GLLB-SC run on 4H-GeC finished: computed energy gap = 3.29 eV
DFT (r2SCAN) run on ζ′-Au5Sn, +1.5% [0001] uniaxial strain (remark: doubtful: the k-mesh, or the interpolation on it, may be too coarse) finished: strain energy = 1.191 meV/atom, applied uniaxial stress (σ > 0 for tension) = 1.478 GPa
TM run on Nb4N2PAs (No. 187) finished: electronic density of states near the Fermi level (within about 0.2 eV) = 0.496 states/eV per atom
optB86b-vdW run on TiMnRu2 (P4/mmm) finished: electronic density of states near the Fermi level (within about 0.2 eV) = 0.557 states/eV per atom, mean magnitude of the group velocity on the Fermi surface = 4.191 10⁵ m/s, spin polarization near the Fermi level = 54.31 %, largest atomic spin magnetic moment = 3.028 μB
HSE12s run on CsInC2S6 (No. 148) finished: computed minimum direct band gap = 2.058 eV
DFT (r2SCAN) run on InZnGaAl2 (No. 107) finished: bulk resistivity × MFP, c direction = 15.48 10⁻¹⁶ Ω m²
DFT-PBEsol run on Sr2CaIn2As4 (No. 12) finished: enthalpy of formation = -0.80 eV/atom
DFT-PBEsol run on rutile TiO2 (No. 136) finished: ω_max(Γ) of the simulation cell = 795.1 cm^-1
SCAN+rVV10 run on ZnCo3Al2 (No. 123), at the lattice parameters of MgCo3Al2 finished: electronic density of states near the Fermi level (within about 0.2 eV) = 0.325 states/eV per atom
SevenNet-0 (machine-learned potential) run on MgZnHf4In6 (C2/m) finished: cell volume per atom = 21.3 Å^3/atom
DFT-PBEsol run on Ge4Sn2S4TeSe (No. 8), -1.5% (001) biaxial strain finished: strain energy = 3.577 meV/atom, mean in-plane stress σ∥ (positive = tensile) = -1.784 GPa
DFT (r2SCAN) run on PbCdSn2Se4 (No. 10) (remark: without LO-TO splitting) finished: highest phonon wavenumber at q = 0 (without LO–TO splitting) = 154 cm^-1